First-principles data

LAK on r2SCAN geometries run on amorphous InGaZnO4 of low density (5.24 g/cm³), O atom (bonded to 2 In and 2 Ga; 2.88 Å from the defect) at an O vacancy (charge 0; the missing O was bonded to 2 In and 2 Zn; nearest metals In at 1.5 Å, Zn at 2.3 Å, In at 2.3 Å, Zn at 3.3 Å and Ga at 3.4 Å) (remark: such values missed their lab check; a learned potential made the glass) finished: quadrupole coupling C_Q of ¹⁷O = 2.66 MHz
rev-vdW-DF2 run on Al(CH₃)F* → Al(CH₃)* + F* on the Al-terminated Al₃Ta(110) surface finished: Al-F distance in the transition state (breaking bond) = 2.53 Å, magnitude of the transition state's imaginary frequency (rigid slab) = 104 cm-1, net Bader charge on the adsorbate in the transition state = -0.57 e, zero-point correction to the forward barrier = -0.02 eV
RPBE//rev-vdW-DF2 run on NH2 adsorbed on Si-terminated PtSi(011) (axes b < a < c) (remark: the same calculation in rev-vdW-DF2 missed its lab check) finished: formation energy (against NH3(g) and H2(g)) = -0.84 eV
ωB97M-V//ωB97X-D3(BJ) run on the gas-phase dissociation ZrEtCl2 → ZrEtCl + Cl (remark: not checked against measurements; a ground state's spin is unsure) finished: bond dissociation energy at 0 K = 5.40 eV
PBE0-D3(BJ) run on the gas-phase reaction Ti(NMe2)3(OtBu) → Ti(NMe2)3(OH) + Me2C=CH2 (remark: not checked against measurements) finished: reaction enthalpy at 298 K = 81.1 kJ/mol, reaction entropy at 298 K and 1 bar = 188 J/(mol K)
optB88-vdW//r2SCAN+rVV10 run on bare Ge(100), with buckled dimers (p(2×2)), reaction BCl3 → BCl2* + Cl*, 1.28 nm² cell (remark: not checked against measurements) finished: reaction energy (from the separated reactants to the adsorbed products) = -1.14 eV
rev-vdW-DF2 run on B-B bond scission in adsorbed B2 to give 2 B* on Ir(111) (remark: not checked against measurements) finished: reaction energy (each species adsorbed separately) = -0.15 eV
ωB97M-V/SMD//B3LYP-D4 run on aqueous cleavage of the Ti-N bond of Ti(OH)3-NHTi(OH)3 (a cluster model of the oxidised surface of a nitride of Ti) by acetic acid, 3 additional explicit waters, etchant concentration 1 mol/L, via initial coordination of the entering group to the metal (remark: this method missed its lab check; includes the metal's uptake of water; the metal may hold too few waters; forms with a further bridge, which can be much lower, were left out) finished: Gibbs energy of the reactant complex relative to the separated reactants (25 °C) = -16.6 kJ/mol, Gibbs energy of the first transition state relative to the separated reactants (Ti-O forms, 25 °C) = 1.9 kJ/mol, Gibbs energy of the intermediate relative to the separated reactants (with the bond whole and a new group other than water on the metal, 25 °C) = -23.2 kJ/mol, Gibbs energy of the second transition state relative to the separated reactants (Ti-N breaks, 25 °C) = -5.7 kJ/mol, Gibbs energy of the product complex relative to the separated reactants (25 °C) = -71.1 kJ/mol
RPBE//rev-vdW-DF2 run on H₂ adsorbate on Mo(321) (remark: the same calculation in rev-vdW-DF2 missed its lab check) finished: adsorption energy (negative if bound) = -0.27 eV
DFT-PBEsol run on Rh2Si-terminated MnP-type RhSi(101) / 2.6 O atoms per nm² / Rh2Si-terminated MnP-type RhSi(101) junction, written bottom/top, close-packed rows ∥, the two leads aligned with each other (remark: the same calculation in r2SCAN missed its lab check; an idealized interface; the parted faces rebuild; a lower structure may exist) finished: work of separation (at the weakest cut) = 3.20 J/m²
PBE0-D3(BJ)//ωB97X-D3(BJ) run on the gas-phase dissociative electron attachment e⁻ + GeH2(py) → GeH(py)⁻ + H, py: pyridine (remark: not checked against measurements) finished: thermochemical threshold energy at 0 K = 1.98 eV
binary-encounter-Bethe (BEB) theory on Hartree-Fock orbitals with an ωB97M-V threshold run on gaseous TiI3, name: titanium triiodide (remark: not checked against measurements; its ionization threshold is unsure; Hartree-Fock's electronic state may differ from DFT's) finished: peak total electron-impact ionization cross section = 18.2 Å², electron energy at the peak of the ionization cross section = 56 eV
DFT-r2SCAN run on amorphous phase of In-Ga-Zn-O with 4:2:3 cation stoichiometry, In atom (bonded to 6 O; 2.54 Å from the defect) at interstitial H (charge +1; as a hydroxyl; nearest metals Ga at 2.5 Å, In at 2.5 Å, In at 2.6 Å, Ga at 2.7 Å and In at 2.8 Å) (remark: such values missed their lab check, which had only other elements; a learned potential made the glass) finished: quadrupole coupling C_Q of ¹¹⁵In = -130 MHz, field-gradient asymmetry η = 0.85
DFT-PBEsol run on Cl-saturated Si(100)-2×1 (two Cl per dimer, one on each Si), band of the Si-Cl stretch of Cl bonded to Si (mixed with the motion of the slab's own bonds; the lower in wavenumber of 2 such; 7 modes per cell), 1.2 nm² per periodic cell (remark: not checked against measurements; rough, from few k-points) finished: infrared intensity (per cell, summed over both in-plane directions) = 130 km/mol
rev-vdW-DF2 run on surface reaction CH₃I_ads → CH₃_ads + I_ads on RhAl(110), Al/Rh termination finished: C-I distance in the transition state (breaking bond) = 2.90 Å, magnitude of the transition state's imaginary frequency (rigid slab) = 282 cm-1, net Bader charge on the adsorbate in the transition state = -0.24 e, zero-point correction to the forward barrier = -0.09 eV
rev-vdW-DF2 on r2SCAN+rVV10 geometries run on amorphous SiO2 of low density, reaction Si-O + H2O → Si-OH + H-O of one molecule with one Si-O bond, at one 1.63 Å bond picked as typical, with the attacked Si bonded to 4 O, and the leaving O to 2 Si at an angle of 136° to the bond (remark: not checked against measurements; the glass is a bond-switching model) finished: energy of the molecule beside the bond before it reacts (relative to the free gas and the empty glass) = -0.02 eV